Formula & Symmetry & System & Theory & Remark & Surface energy [J/m2] \\
\hline
Ge2SiO6 (100) surface & Ibam & - & r²SCAN & - & 1.2 \\
AlZr3N2 (20-21) surface & P6_3/mmc & - & r2SCAN+rVV10 & perhaps lowered by a distortion & 2.0 \\
Sr2SnS4 (001) surface & Ama2 & - & r²SCAN & - & 0.4 \\
Ca2TaMoO6 & P21/m & (101) surface & r2SCAN+U+rVV10 & - & 1.7 \\
Ba3Bi2MgO9 (10-11) surface & P-3m1 & - & r2SCAN+rVV10 & - & 1.3 \\
BaAg6Sn2 (103) surface & P4/mmm & - & r2SCAN+rVV10 & - & 0.9 \\
HgCdTeSe (110) surface & I2_12_12_1 & - & r2SCAN+rVV10 & - & 0.3 \\
RuTeSe (210) surface & P2_13 & - & r²SCAN & - & 1.2 \\
Fe5CoGa2 (112) surface & P-4m2 & - & r²SCAN & - & 1.9 \\
V2O2(OH)3 (100) surface & Cm & - & r2SCAN+D4 & may be polar & 0.9 \\
V20RuSi4C7 (001) surface & Cmm2 & - & r²SCAN & - & 2.5 \\
Ba3Ir(CN)3 (10-10) surface & P6_3/m & - & r²SCAN & - & 0.5 \\
In5Bi2Te (001) surface & Cm & - & RPBE & - & 0.1 \\
HfZr2Mn8Al (10-11) surface & P3m1 & - & r²SCAN & - & 1.9 \\
Li5GaGe2O8 (10-1) surface & Cc & - & r²SCAN & - & 1.1 \\
TiGa15Bi8P8 & C2 & (22-1) surface & r2SCAN+rVV10 & - & 0.7 \\